DFT results

Crystal, Symmetry, Case, Method, Remark, Result
wurtzite aluminium nitride, -, "vanadium-for-Al substitution, net charge +2 e", DFT-HSE06, -, V self-force constant along the softest principal axis 34.0 eV/Å²; on-site force constant of V along the intermediate principal axis 39.6 eV/Å²; on-site IFC of V (stiffest axis) 39.6 eV/Å²
4H-carborundum, -, "vanadium-for-Si substitution, -1 charge state with 2 unpaired electrons, at the Si k site of the 4H polytype", DFT-r2SCAN, -, V self-force constant along the softest principal axis 15.2 eV/Å²; on-site force constant of V along the intermediate principal axis 20.7 eV/Å²; on-site IFC of V (stiffest axis) 20.7 eV/Å²
zinc-blende Ge0.5Si0.5, F-43m, "vanadium-for-Si substitution, ordered structure, charge state -1, 2 unpaired electrons", DFT-HSE06, "from a small supercell, whose images affect the defect strongly", diagonal element of the isotropic on-site force-constant matrix of V 12.2 eV/Å²
cubic diamond (carbon), -, "vanadium at a substitutional site, -1 charge state with 2 unpaired e⁻", DFT-r2SCAN, -, diagonal element of the isotropic on-site force-constant matrix of V 38.7 eV/Å²
sapphire (aluminum(III) oxide), -, "vanadium-for-Al substitution, -1 charge state with 3 unpaired e⁻", DFT-r2SCAN, -, V self-force constant along the softest principal axis 22.5 eV/Å²; on-site force constant of V along the intermediate principal axis 26.1 eV/Å²; on-site IFC of V (stiffest axis) 26.1 eV/Å²
bixbyite In2O3, Ia-3, "V on In's site, C2-symmetric In site, charge +2", DFT-PBEsol, -, V self-force constant along the softest principal axis 23.9 eV/Å²; on-site force constant of V along the intermediate principal axis 27.4 eV/Å²; on-site IFC of V (stiffest axis) 31.3 eV/Å²
ZnInGaO4 (IGZO), R3m, "vanadium-for-Ga substitution, ordered cell, defect charge +2", DFT-HSE06, its small supercell probably lowers the symmetry, V self-force constant along the softest principal axis 21.1 eV/Å²; on-site force constant of V along the intermediate principal axis 43.7 eV/Å²; on-site IFC of V (stiffest axis) 43.7 eV/Å²